Simulation summary

At the r²SCAN level, O vacancy decorated with 2 H atoms near the amorphous HfO2/amorphous SiO2 interface (1.2 Å into the a-HfO2 from interface 1) (remark: one site in one model; a metastable level in HSE06; the passivant doesn't stay bonded at the defect; the same calculation in HSE06 missed its lab check) shows a (+4/+3) charge transition level above the VBM of amorphous HfO2 of 3.33 eV and a (+3/+2) charge transition level above the VBM of amorphous HfO2 of 0.69 eV. According to HISS, near-interfacial V_O in an amorphous HfO2/Al2O3 bilayer, both layers amorphous (5.5 Å into the a-HfO2 from interface 1) (remark: one site in one model; a lower structure may be missing; the same calculation in HSE06 missed its lab check) has a (+2/0) charge transition level above the VBM of amorphous HfO2 of 5.04 eV.